First-principles data

1. Ca1 O2 Zn1 (Pnma), neutral missing calcium atom (v<sub>Ca</sub>), 32-site supercell: r²SCAN+D3(BJ)-ATM total magnetization of the cell 2 Bohr magnetons, maximum local spin moment 0.178 Bohr magnetons
2. Si1 Ti1(010) surface (Cmmm), t<sub>film</sub> = 8.3 Å: DFT-PBEsol γ<sub>surf</sub> 1.4 J m⁻²
3. Hf2 Ir1 N1 Zr1(110) surface (Cmcm), t<sub>film</sub> = 9.3 Å: DFT-PBEsol density of states within about 0.2 eV of the Fermi energy 0.750 states/eV per atom
4. B4 Co1 Fe3 (Cm): DFT (LDA) (remark: doubtful: it includes the strain energy of another functional's geometry) formation energy referenced to the Cmcm phases of FeB and CoB 7.683 meV/atom
5. Ag2 F4 Pd1(010) surface (P2<sub>1</sub>/c), t<sub>film</sub> = 8.7 Å: DFT-r2SCAN (remark: doubtful: it includes the strain energy of another functional's geometry) γ<sub>surf</sub> 0.5 J m⁻²
6. Pd1 Pt2 Sr4 (R-3m): DFT-r2SCAN atomic volume 28 Å³/atom
7. TaMn3Cr2 (Cmmm): PBEsol+DMFT largest lasting magnetic moment of any d shell in the paramagnetic regime 0.520 Bohr magnetons, largest instantaneous d-electron local moment 2.080 Bohr magnetons, quasiparticle mass enhancement factor m*/m<sub>b</sub> 1.481
8. Cs2 Sn1 Te4 Zn1(100) surface (I-42m), t<sub>film</sub> = 9.0 Å: DFT-PBEsol γ<sub>surf</sub> 0.2 J m⁻²
9. Ba1 Ga2 Se6 Si1 (P1), neutral missing gallium atom (v<sub>Ga</sub>) (site 2 of 2), 30-site supercell: MS-PBEl total magnetization of the cell 1 Bohr magnetons, maximum local spin moment 0.358 Bohr magnetons
10. In1 Pd1 Pt1 Sc1(110) surface (F-43m), t<sub>film</sub> = 9.2 Å: BLYP (remark: doubtful: it includes the strain energy of another functional's geometry) γ<sub>surf</sub> 0.7 J m⁻²
11. Ga2 Mo1 Nb2 (P4/mbm), neutral interstitial hydrogen (H<sub>i</sub>), 30-atom supercell, referenced to the pure elements: DFT-PBEsol defect formation enthalpy ΔH<sub>f</sub> -0.5 eV
12. Y3VPd12 (P4/mmm), neutral Pd vacancy (site 1 of 5), 32-atom cell, from the pure elements: N12 (remark: doubtful: it includes the strain energy of another functional's geometry) defect formation enthalpy ΔH<sub>f</sub> 2.0 eV
13. Co1 Ir2 Sc3 Sn3 (P-62m): DFT-r2SCAN density of states within about 0.4 eV of the Fermi energy 0.392 states/eV per atom, spin polarization near E<sub>F</sub> -12.69 %, maximum local spin moment 0.838 Bohr magnetons
14. Sc4TiAs5 (I4/m), neutral As vacancy (next to 4 Sc and 2 Ti), 40-atom cell, from the pure elements: DFT-HSE06 (remark: doubtful: it includes the strain energy of another functional's geometry) defect formation enthalpy ΔH<sub>f</sub> 3.2 eV
15. Ni4 O5 Zn1 (C2/m): HISS (remark: not the ground state) maximum local spin moment 1.769 Bohr magnetons
16. Hg2 Rh1 (P4/mmm), magnesium atom occupying a mercury lattice site (Mg<sub>Hg</sub>), site fraction 1/16: DFT-PBEsol substitutional energy -0.7 eV
17. Cs4RuO4 (I4/m), (100) surface, 8.5 Å film: DFT-HSE06 (remark: not the ground state) total magnetic moment per atom 0.2 μB/atom
18. Ag2 Au4 Ca1(101) surface (I4/mmm), t<sub>film</sub> = 12.8 Å: DFT (LDA) workfunction 5.0 eV
19. Al1 Cr3 Se8 Zn2 (R-3m): DFT-HSE06 atomic volume 21 Å³/atom
20. Au1 Hf1 Nb1(100) surface (P4/nmm), t<sub>film</sub> = 5.1 Å: DFT-HSE06 density of states within about 0.2 eV of the Fermi energy 0.571 states/eV per atom
21. N1 Ni8(111) surface (Fm-3m), t<sub>film</sub> = 12.3 Å: DFT-PBEsol γ<sub>surf</sub> 2.3 J m⁻²
22. Pb4 Se2 Sn1 Te3 (Cm): PET-OMAD-S (machine-learned potential) formation energy per atom -0.4 eV/atom
23. Co1 Cu1 Pt2(11-20) surface (R3m), t<sub>film</sub> = 8.0 Å: DFT-PBEsol (remark: doubtful) spin polarization near E<sub>F</sub> -39.56 %
24. Mo3VSeTe7 (P3m1), S substituting for Te (site 6 of 7), 1 in 21: r²SCAN+rVV10 substitutional energy -1.1 eV